| formula | system | functional | remark | result |
|---|---|---|---|---|
| Ge(111):H (1 H per top Ge) | etch step (*Ge)GeH2Cl + H2O(g) → *GeH + GeH2Cl(OH)(g) (H2O breaking the last Ge-Ge back bond), periodic slab with a lateral area of 1.25 nm² | HSE06-D3(BJ)//r²SCAN+rVV10 | its k-points omit Γ, so the gap may be too wide | calculated thin-slab energy gap before the reaction step, taking surface states into account 1.82 eV; slab valence band maximum (VBM) including surface states, relative to vacuum, before reaction -5.11 eV; energy of the lowest unoccupied state of the initial slab, referenced to vacuum -3.29 eV; calculated Eg of the thin slab at the TS, surface states included 1.79 eV; calculated E_LUMO − E_HOMO of the reacted thin slab (surface states counted, any gas product removed) 1.82 eV; E_HOMO − E_vac of the slab (after the step, any gaseous product desorbed) -4.87 eV |
| amorphous Si2N2O with 1.7 NH2, 3.4 OH and 3.4 NH per nm² | reaction NH2* + H2O → OH* + NH3 (surface group's replacement), periodic cell with a 1.18 nm² cross section | HSE06-D3(BJ)//r²SCAN+rVV10 | one patch of a glass that a learned potential made | calculated E_LUMO − E_HOMO of the thin slab before the step (surface states counted) 5.20 eV; highest occupied orbital energy E_HOMO of the unreacted slab (vacuum level at zero) -6.25 eV; E_LUMO of the slab vs. vacuum (before the step) -1.06 eV; calculated thin-slab Eg at the TS including surface states 4.98 eV |
| otherwise pristine GaP(110) surface | reaction AsH2* → AsH* + H* (decomposition of an adsorbed fragment; the group's H moves to a surface P atom that is three or more bonds from its site, and its As atom bonds to a surface P atom that is three or more bonds from its site) at two bonded surface atoms (Ga-AsH2 and P-H), periodic cell with a 1.25 nm² cross section | HSE06-D3(BJ)//r²SCAN+rVV10 | its k-points omit Γ, so the gap may be too wide | calculated E_LUMO − E_HOMO of the thin slab before the step (surface states counted) 2.37 eV; highest occupied orbital energy E_HOMO of the unreacted slab (vacuum level at zero) -6.03 eV; E_LUMO of the slab vs. vacuum (before the step) -3.66 eV; calculated band gap of the thin slab with adsorbed products (surface states included) 0.66 eV |
| hydroxylated α-Al2O3(0001) with 15.3 bridging OH per nm² | reaction O-GaEt2* + H2O → O-GaEt(OH)* + C2H6 (co-reactant's ligand exchange; following O-H* + GaEt3 → O-GaEt2* + C2H6; the grafted Ga is bonded to one O and one OH of the surface), periodic cell with a 1.37 nm² cross section | r²SCAN+rVV10 | - | calculated E_LUMO − E_HOMO of the thin slab before the step (surface states counted) 4.21 eV; calculated thin-slab Eg at the TS including surface states 4.41 eV; calculated thin-slab band gap with surface states for the product surface after any gaseous product has desorbed 4.96 eV |
| amorphous Si3N4 with 4.3 NH2 and 4.3 NH per nm² | etch step (*N)2(*NH)SiF + HF(g) → (*N)(*NH)SiF2 + *NH (HF breaking the Si-N back bond (to *N)), at the Si that starts bonded to F at 1.61, N at 1.70, N at 1.78 and N at 1.82 Å, whose 1.78 Å bond breaks, 1.16 nm² cell | r²SCAN+rVV10 | one patch of a glass that a learned potential made; one site of one small amorphous model; the surface is metastable, as it has a lower form | calculated thin-slab energy gap before the reaction step, taking surface states into account 3.86 eV |
| Si(110), with one H on each top Si atom | etch step (*Si)(*SiH)2Si• + Br2(g) → (*Si)(*SiH)2SiBr + Br(g) (the dangling bond taking Br from Br2), 1.25 nm² cell | HSE06-D3(BJ)//r²SCAN+rVV10 | its k-points omit Γ, so the gap may be too wide | calculated thin-slab energy gap before the reaction step, taking surface states into account 1.57 eV; slab valence band maximum (VBM) including surface states, relative to vacuum, before reaction -5.28 eV; energy of the lowest unoccupied state of the initial slab, referenced to vacuum -3.71 eV; calculated E_LUMO − E_HOMO of the reacted thin slab (surface states counted, any gas product removed) 2.51 eV; E_HOMO − E_vac of the slab (after the step, any gaseous product desorbed) -5.71 eV; lowest unoccupied eigenvalue of the reacted slab, referenced to the vacuum level, with no gas-phase products present -3.20 eV |
| hydroxylated α-cristobalite SiO2(101) (single silanols, 4.9 OH/nm²) | reaction O-Ge(OMe)3* + H2O → O-Ge(OH)(OMe)2* + MeOH (co-reactant's ligand exchange; following O-H* + Ge(OMe)4 → O-Ge(OMe)3* + MeOH; the grafted Ge is bonded to one O of the surface), periodic cell with a 1.63 nm² cross section | HSE06-D3(BJ)//r²SCAN+rVV10 | - | calculated E_LUMO − E_HOMO of the thin slab before the step (surface states counted) 7.11 eV; highest occupied orbital energy E_HOMO of the unreacted slab (vacuum level at zero) -8.27 eV; E_LUMO of the slab vs. vacuum (before the step) -1.16 eV; calculated thin-slab band gap with surface states for the product surface after any gaseous product has desorbed 6.83 eV; E_HOMO − E_vac of the slab after the reaction step with any gaseous product removed -8.01 eV; vacuum-aligned lowest empty level of the slab after reaction and purge of any gaseous product -1.18 eV |
| GaN(10-10) surface with one terminal Ga-F bond per top-layer Ga and one terminal N-H bond per top-layer N | etch step *Ga + *NH + HCl(g) + H2O(g) → *Ga-Cl + *NH-H + H2O(g) (HCl splitting its H-Cl bond over Ga and NH, with H2O as the proton's relay), periodic slab with a lateral area of 0.99 nm² | HSE06-D3(BJ)//r²SCAN+rVV10 | - | calculated thin-slab energy gap before the reaction step, taking surface states into account 3.85 eV; slab valence band maximum (VBM) including surface states, relative to vacuum, before reaction -8.71 eV; energy of the lowest unoccupied state of the initial slab, referenced to vacuum -4.86 eV; calculated Eg of the thin slab at the TS, surface states included 3.86 eV |
| clean Si(001)-2×1, strained by +1.5% in its plane | neutral As atom on Si's site, periodic cell with a 2.44 nm² cross section | HSE06-D3(BJ)//r²SCAN+rVV10 | a carrier lies partly on the slab's underside; its electronic state is in doubt; its k-points omit Γ, so the gap may be too wide; the reference's carrier lies at the surface, so it depends on that one's depth | calculated surface-state-inclusive gap of the thin slab with arsenic in the second atomic layer 0.35 eV; E_HOMO (vs. vacuum), As in the first subsurface atomic layer -5.01 eV; bottom of the unoccupied states of the slab with As in the second atomic layer, relative to the vacuum level -4.66 eV; calculated gap of the thin slab with its surface states (with As in the third atomic layer (between the dimer rows)) 0.13 eV; highest occupied level of the slab (with As in the third atomic layer (between the dimer rows), relative to vacuum) -4.86 eV; lowest unoccupied level of the slab (with As in the third atomic layer (between the dimer rows), relative to vacuum) -4.73 eV |
| non-crystalline InGaZnO4 bearing 6.9 surface OH groups per nm² | reaction O-H* + InCp → O-In* + CpH (first ligand exchange), periodic cell with a 1.16 nm² cross section | r²SCAN+rVV10 | one patch of a glass that a learned potential made | calculated thin-slab band gap with surface states for the product surface after any gaseous product has desorbed 1.84 eV |
| Si0.5Ge0.5(100)-(2×1):H (one H per dimer atom) | etch step (*Ge)(*Si)GeH2 → the surface without it + GeH2(g) (GeH2 leaving; once the site has reacted with 1 H2), at the Ge that starts bonded to H at 1.53, H at 1.54, Si at 2.39 and Ge at 2.43 Å, whose 2.39 Å bond breaks, whose 2.43 Å bond breaks, 1.22 nm² cell | HSE06-D3(BJ)//r²SCAN+rVV10 | its k-points omit Γ, so the gap may be too wide; one random arrangement of the alloy | calculated thin-slab energy gap before the reaction step, taking surface states into account 2.15 eV; slab valence band maximum (VBM) including surface states, relative to vacuum, before reaction -5.27 eV; energy of the lowest unoccupied state of the initial slab, referenced to vacuum -3.12 eV; calculated E_LUMO − E_HOMO of the reacted thin slab (surface states counted, any gas product removed) 1.03 eV; E_HOMO − E_vac of the slab (after the step, any gaseous product desorbed) -5.34 eV; lowest unoccupied eigenvalue of the reacted slab, referenced to the vacuum level, with no gas-phase products present -4.31 eV |
| hydroxylated m-HfO2(-111) (2.3 terminal OH nm⁻², 2.3 bridging OH nm⁻²) | reaction O-H* + O-Si(SiCl3)Cl2* → (O)2Si(SiCl3)Cl* + HCl (later ligand exchange; following O-H* + Si2Cl6 → O-Si(SiCl3)Cl2* + HCl; the grafted Si is bonded to one OH of the surface; SiCl3 = trichlorosilyl), periodic cell with a 1.31 nm² cross section | HSE06-D3(BJ)//r²SCAN+rVV10 | a surface group had already gained or lost an atom, unlike in the equation; the starting fragment isn't quite the equation's | calculated E_LUMO − E_HOMO of the thin slab before the step (surface states counted) 5.58 eV; highest occupied orbital energy E_HOMO of the unreacted slab (vacuum level at zero) -7.79 eV; E_LUMO of the slab vs. vacuum (before the step) -2.22 eV; calculated thin-slab band gap with surface states for the product surface after any gaseous product has desorbed 5.50 eV; E_HOMO − E_vac of the slab after the reaction step with any gaseous product removed -7.89 eV; vacuum-aligned lowest empty level of the slab after reaction and purge of any gaseous product -2.40 eV |
| bare AlN(10-10) slab | etch step CHF3(g) → CF2 (near the surface, with no covalent bond to it) + F (on 1 Al) + H (on 1 N) (CHF3 breaking its C-F bond), periodic slab with a lateral area of 0.93 nm² | HSE06-D3(BJ)//r²SCAN+rVV10 | other bonds change too | calculated Eg of the thin slab at the TS, surface states included 3.92 eV |
| ZrO2(001) (monoclinic phase), hydroxylated with 7.5 bridging OH/nm² | etch step *Zr + *OH + HF(g) + H2O(g) → *Zr-F + H2O(g) + H2O(g) (HF turning OH into H2O, with H2O as the proton's relay), periodic slab with a lateral area of 1.07 nm² | HSE06-D3(BJ)//r²SCAN+rVV10 | - | calculated thin-slab energy gap before the reaction step, taking surface states into account 5.52 eV; slab valence band maximum (VBM) including surface states, relative to vacuum, before reaction -7.86 eV; energy of the lowest unoccupied state of the initial slab, referenced to vacuum -2.35 eV; calculated Eg of the thin slab at the TS, surface states included 5.49 eV; calculated E_LUMO − E_HOMO of the reacted thin slab (surface states counted, any gas product removed) 5.41 eV; E_HOMO − E_vac of the slab (after the step, any gaseous product desorbed) -7.87 eV |
| bare GaAs(110) slab | etch step *AsH2 + *AsH → *As + AsH3(g) (AsH3 forming from AsH2 and a neighbouring AsH; once the site has reacted with 3 HCl), periodic slab with a lateral area of 1.35 nm² | HSE06-D3(BJ)//r²SCAN+rVV10 | its k-points omit Γ, so the gap may be too wide; the product's form varies between like surfaces | calculated E_LUMO − E_HOMO of the reacted thin slab (surface states counted, any gas product removed) 2.05 eV; E_HOMO − E_vac of the slab (after the step, any gaseous product desorbed) -6.57 eV; lowest unoccupied eigenvalue of the reacted slab, referenced to the vacuum level, with no gas-phase products present -4.52 eV |
| H-terminated 4H-SiC(0001) (one H per surface Si atom) | etch step (*C)SiH3 + H(g) → *C• + SiH4(g) (H• breaking the last Si-C back bond, from the Si side; once the site has reacted with 2 H2), periodic slab with a lateral area of 0.98 nm² | HSE06-D3(BJ)//r²SCAN+rVV10 | may include the relief of strain in an etched pit; on the hexagonally stacked one of this polytype's two terraces | calculated E_LUMO − E_HOMO of the reacted thin slab (surface states counted, any gas product removed) 2.13 eV; E_HOMO − E_vac of the slab (after the step, any gaseous product desorbed) -6.39 eV; lowest unoccupied eigenvalue of the reacted slab, referenced to the vacuum level, with no gas-phase products present -4.26 eV |
| monolayer MoSe2 | etch step ClF3(g) → ClF2 (near the surface, with no covalent bond to it) + F (on 1 Se), where the ClF2 is held as an anion (ClF3 breaking its Cl-F bond), periodic slab with a lateral area of 1.51 nm² | r²SCAN+rVV10 | its k-points omit Γ, so the gap may be too wide | calculated thin-slab energy gap before the reaction step, taking surface states into account 1.66 eV; calculated Eg of the thin slab at the TS, surface states included 0.49 eV; calculated thin-slab band gap including surface states with the products adsorbed 1.09 eV |